Task: estimate the HSE06 result for BSiGeP in Cc.
Answer: mean separation ⟨d⟩ between silicon and its 2 closest neighbors 2.015 Å and mean separation ⟨d⟩ between germanium and its 2 closest neighbors 2.079 Å

Q: What does vdW-DF3-opt2 give for LaMo₂Ga₂C in P4/mmm?
A: The DOS within ~0.2 eV of EF is 0.475 states/eV per atom.

Task: estimate the PBEsol result for LiZrRuSb in F4̄3m.
Answer: ΔHf -0.7 eV atom⁻¹

Q: What does PET-OMat-S (machine-learned potential) give for LiNaGa₂S₄ in I4̄?
A: The elastic stiffness c44 is 26.78 GPa, the Γ-point frequency of the computational cell's topmost phonon branch is 341.9 cm-1, the VRH Poisson's ratio is 0.319, the longitudinal wave speed cL in a polycrystal is 4.709 km/s, the polycrystalline shear wave velocity is 2.429 km/s and the Debye temperature ΘD from the average sound velocity is 287.7 K.

Q: What does LDA give for kotulskite (palladium monotelluride) (-1.5% uniaxial strain along [0001])?
A: The DOS within ~0.2 eV of EF is 0.522 states/eV per atom and the mean Fermi speed is 5.783 10⁵ m/s.

Task: estimate the WC result for YTiNO₂ in I2₁2₁2₁.
Answer: ΔHf -3.0 eV atom⁻¹

Task: estimate the PET-OMat-S (machine-learned potential) result for ZrHf₂CN₂ in Imm2.
Answer: ΔHf -1.6 eV atom⁻¹

Q: What does PBEsol+DMFT give for Mg3CuO4 in Pm-3m?
A: The long-time d-shell moment in the paramagnet (maximum over sites) is 0.913 μB and the largest instantaneous d-shell moment m_inst is 0.958 μB.

Q: What does Stillinger-Weber (force field) give for Cd₆ZnS₂Se₅ in R3m (remark: without LO-TO splitting)?
A: The ω_max(Γ) is 363 cm-1.

Q: What does PET-MAD-S 1.6 (machine-learned potential) give for Sr₄Te₃ in R3̄m (remark: without LO-TO splitting)?
A: The ω_max(Γ) is 161 cm-1.

Q: What does SevenNet-0 (machine-learned potential) give for Sc₂Rh₄Cu₂B in I4/mmm?
A: The softest optical mode frequency at q = 0 (negative if unstable) is 55.72 cm-1.

Task: estimate the PBEsol result for In₂AlAs₂Sb in I4̄m2 (at 6 GPa).
Answer: calculated smallest valence-to-conduction band gap at the same k-point 0.444 eV